{"compound": "cubic TiAl", "space_group": "Fd-3m, No. 227", "method": "DFT (LDA)", "remark": "doubtful; without LO-TO splitting", "highest optical phonon frequency at Γ [cm^-1]": 319}
{"compound": "Fe7NiN2", "space_group": "I4/mmm", "method": "PET-OMat-S (machine-learned potential)", "atomic volume [Å³/atom]": 11}
{"compound": "trigonal La2S3", "space_group": "P-3m1, No. 164", "method": "DFT-r2SCAN", "total (electronic + ionic) dielectric constant": 19, "observed": "La2S3 (phase not stated): static permittivity 19.6 (at 1 kHz)"}
{"compound": "rhombohedral Pb3SnO6", "space_group": "R-3, No. 148", "system": "pressure: 3 GPa", "method": "DFT-PBEsol", "theoretical smallest direct gap [eV]": 1.571}
{"compound": "MgIn2SnN4", "space_group": "I-42m", "system": "on the lattice of MgGa2SnN4", "method": "N12", "remark": "doubtful", "mean high-frequency relative permittivity": 6.422, "polarization-averaged long-wavelength refractive index": 2.534}
{"compound": "trigonal In2Al2AsBi3", "space_group": "P3m1, No. 156", "system": "in the unit cell of In2Al2AsSb3", "method": "PET-MAD-S 1.6+D3(BJ) (machine-learned potential)", "remark": "without LO-TO splitting", "highest optical phonon frequency at Γ [cm^-1]": 376}
{"compound": "Li2O", "space_group": "Fm-3m", "system": "+1.5% uniaxial strain along [001]", "method": "BLYP", "theoretical bandgap [eV]": 5.2, "observed": "unstrained Li2O (Fm-3m): band gap 8.0 eV (single crystal)"}
{"compound": "SrFeCoSi2", "space_group": "I-4m2", "method": "HISS", "remark": "without LO-TO splitting", "highest optical phonon frequency at Γ [cm^-1]": 450}
{"compound": "tetragonal YScCdAg", "space_group": "P4mm, No. 99", "method": "TPSS", "remark": "doubtful: it includes the strain energy of another functional's geometry", "formation energy per atom [eV atom⁻¹]": -0.3}
{"compound": "orthorhombic BeZnTe2", "space_group": "Pmn2_1, No. 31", "system": "+2.4% uniaxial deformation along [001]", "method": "r²SCAN+D3(BJ)-ATM", "mean high-frequency relative permittivity": 7.372, "polarization-averaged long-wavelength refractive index": 2.715}
{"compound": "orthorhombic Pb3GeS3Se", "space_group": "Pmmm, No. 47", "method": "PET-OMAD-S (machine-learned potential)", "minimum optical phonon frequency ω_min at the Γ point (imaginary modes negative) [cm^-1]": -128.0}
{"compound": "hexagonal Te2Se", "space_group": "P6_3mc, No. 186", "method": "HISS", "theoretical smallest direct gap [eV]": 0.949}
{"compound": "Sr2CaGaN3", "space_group": "P4/mmm", "system": "+1.8% shear strain between [110] and [001]", "method": "DFT-r2SCAN", "ΔE vs. the undeformed cell [meV/atom]": 0.607, "τ_shear [GPa]": 0.588}
{"compound": "rhombohedral CuInSi2O6", "space_group": "R32, No. 155", "method": "optB86b-vdW", "DOS within ~0.2 eV of EF [states/eV per atom]": 0.459}
{"compound": "tetragonal YNbO4", "space_group": "I4_1/amd, No. 141", "system": "sheared by +4.5% between the [100] and [001] axes", "method": "r²SCAN+D3(BJ)-ATM", "mean high-frequency relative permittivity": 3.770, "polarization-averaged long-wavelength refractive index": 1.942}
{"compound": "tetragonal Cs2PdH2", "space_group": "I4/mmm, No. 139", "method": "PET-OMat-S (machine-learned potential)", "C11 [GPa]": 23.13, "C12 [GPa]": 8.60, "C13 [GPa]": 6.37, "C33 [GPa]": 26.26, "C44 [GPa]": -2.40}